Calculated properties

Q: What does transition-state theory on optB88-vdW//r2SCAN+rVV10 give for the reaction O-H* + Ru(tmm)(CO)3 → O-Ru(CO)3(tmm·H)* (Ru(tmm)(CO)3 = tricarbonyl(trimethylenemethane)ruthenium) at a full inhibitor layer of butyltrihydroxysilane (bound by Si(nBu)(OH)3 + H* → SiC4H11O2* + H2O; 2.8 per nm²), less one molecule per cell, on non-crystalline SiO2 with 4.1 surface OH groups per square nanometer (surface cell area 1.45 nm², p = 10 Pa) (remark: not checked against measurements; one patch of a glass that a learned potential made; the product can fall back, so it assumes a further step that takes 1 s; the slab has a lower form; with estimated vibrations)?
A: The common logarithm of the net per-site reaction rate in s⁻¹ at 150 °C, competition from other reactions ignored is -4.7, the common logarithm of the net per-site reaction rate in s⁻¹ at 250 °C, competition from other reactions ignored is -6.6 and the common logarithm of the net per-site reaction rate in s⁻¹ at 350 °C, competition from other reactions ignored is -7.8.